With HSE06 + one-dimensional multiphonon theory, we obtain for Cr on Sn's site in rutile SnO2 (P42/mnm) (net spin 2 μB at charge +2 and 1 μB at charge +1) (remark: the spin is unsure; such values missed their lab check badly, and real capture can be far faster) a hole trapping cross-section at 300 K, direct multiphonon mechanism, trap charge +1 before capture of 3.1e-20 cm², a hole trapping cross-section at 150 K, direct multiphonon mechanism, trap charge +1 before capture of 7.7e-23 cm², a hole trapping cross-section at 450 K, direct multiphonon mechanism, trap charge +1 before capture of 4.4e-19 cm², a direct multiphonon rate coefficient for hole capture at T = 300 K into the defect with initial charge q = +1 of 3.1e-13 cm³/s and an apparent activation energy Eσ for hole capture at charge +1, from the cross-section near 300 K of 0.19 eV.
Calculations on SiCl4/NiSi2(111) (Si-terminated, Si precoverage 15.6 nm⁻²) (1.15 nm² cell) with RPBE//rev-vdW-DF2 (remark: the same calculation in rev-vdW-DF2 missed its lab check on clean surfaces) yield an adsorption energy, with more negative values meaning stronger binding of 0.24 eV and a coverage-induced change in adsorption energy from the clean surface (positive if weaker) of 0.01 eV.
With ωB97X-D3(BJ), we obtain for the gas-phase protonolysis TS for WF5I + HI → WF4I2 + HF (singlet path) an abs(ν_imag) of 766 cm-1 and a Hirshfeld charge of the first reactant fragment of -0.07 e.
With HSE06 ΔSCF on r²SCAN geometries, we obtain for an In atom (with a share of the trapped electrons; neighbours O at 2.10, 2.10 and 2.14 Å; nearest metal Ga at 2.54 Å; 4.96 Å from the defect) at interstitial H (charge -1; as a hydroxyl; nearest metals Ga at 2.4 Å, Ga at 2.4 Å, Ga at 2.5 Å, In at 2.6 Å and Ga at 3.1 Å) in amorphous indium-gallium oxide (1:2 In:Ga) (remark: not checked against measurements; a learned potential made the glass; metals trap two of the electrons, and in HSE06 such forms are almost never as stable as charge +1; includes a lasting rearrangement of the glass; without the cell's charged background, about 0.2 eV higher per unit of positive charge) an In 3d core-level shift (CLS) from the mean In binding energy in the pristine film of -0.39 eV.
Calculations on gaseous CHFClBr (name: bromochlorofluoromethane) with binary-encounter-Bethe (BEB) theory on G0W0 levels//ωB97X-D3(BJ) (remark: not checked against measurements) yield a total electron impact ionisation cross-section at 100 eV of 10.1 Å², a total electron impact ionisation cross-section at 200 eV of 8.12 Å², a total electron impact ionisation cross-section at 500 eV of 4.81 Å² and a total electron impact ionisation cross-section at 1000 eV of 2.92 Å².
With DD-r²SCAN, we obtain for a B_Si-S_Si pair in diamond cubic Si (in its lowest form at each charge) an Ω_rel for q = +1 with EF at the valence-band maximum of -11.3 Å³, a relaxation volume (charge state +1, electron reservoir at the CBM) of -14.0 Å³, a strain derivative of the defect formation energy, dE_f/dε, for biaxial tension in the (001) plane, q = +1, EF at the VBM of 88 meV/%, a strain sensitivity of the defect formation energy under [110] uniaxial tensile stress, signed minimum over orientations (q = +1, Fermi level at VBM) of 1 meV/% and a max ∂E_form/∂ε for [110] uniaxial stress, tension positive, maximum taken over orientations, charge state q = +1, εF = VBM of 81 meV/%.
With r²SCAN+rVV10 on rev-vdW-DF2 geometries, we obtain for an ordered monolayer of the alcohol C10H5F17O (R-OH → RO* + H*, R = 1H,1H,2H,2H-perfluorodecyl, H* on a surface anion) on bare anatase TiO2(101) (remark: this kind of calculation missed its lab check; at one density or more, protons moved, so the layer isn't quite the equation's product) a grafting density σ with minimum energy per molecule (σ = 2.07, 2.58 or 3.45) of 2.58 molecules/nm².
With transition-state theory on RPBE//r²SCAN+rVV10, we obtain for the reaction Ge2H6(g) → Ge2H5* + H* (dissociative adsorption) at the two atoms of one dimer (bare Ge and bare Ge) on otherwise Cl-terminated Ge(001)-(2×1) (2.56 nm² cell) (remark: r2SCAN+rVV10 missed its lab check on barriers) a log10 of the reaction rate per free site in s⁻¹ from the gas at 1 Torr and 300 °C of -3.6, a log10 of the reaction rate per free site in s⁻¹ from the gas at 1 Torr and 400 °C of -2.8 and a log10 of the reaction rate per free site in s⁻¹ from the gas at 1 Torr and 500 °C of -2.2.
With rev-vdW-DF2 with HSE06 band edges, we obtain for Sn on Mg's site in MgZnO2 (Pmc21) (an ordered alloy, with the pure elements as reservoirs) (remark: an unsure finite-size correction; not checked against measurements) an energy of defect formation with the Fermi level at the gap centre of 2.60 eV and a preferred defect charge q with the electron chemical potential at mid-gap of 2 e.
With HSE06-D3(BJ) on r²SCAN+rVV10 geometries, we obtain for a parallel GaS bilayer at 50% of the interlayer displacement from AbbA BccB to AbbA CaaC stacking (at +4% biaxial strain, sites lettered from the bottom, anions in capitals) (remark: not checked against measurements; sensitive to the layer spacing, which this method didn't relax) a sliding energy measured from the AbbA BccB registry of 22.42 meV per unit cell.
Calculations on the reaction O-H* + CrO2Cl2 → O-CrO2Cl* + HCl (first ligand exchange) on hydroxylated α-cristobalite SiO2(101) with 4.9 single silanols per nm² (1.63 nm² cell) with rev-vdW-DF2//r²SCAN+rVV10 (remark: r2SCAN+rVV10 missed its lab check on barriers) yield a forward reaction barrier from the adsorbed state of 0.70 eV, an apparent activation energy (TS relative to the separated reactants) of 0.34 eV, an Ea,rev (from adsorbed products) of 0.49 eV and an overall barrier height, largest energy difference between any state and a later, higher one, counting desorption of 0.70 eV.
Calculations on an extra Mo atom in amorphous As2Se3 (charge +1, mean over cells) with HSE06 on r²SCAN geometries (remark: the same calculation in r2SCAN missed its lab check; a learned potential made the glass; a saddle is unconfirmed; the guest binds to a flaw of the glass in some cells; a lower path may be missing; an electronic state is unsure) yield a migration barrier over 10 Å from the lowest-energy site of 2.91 eV.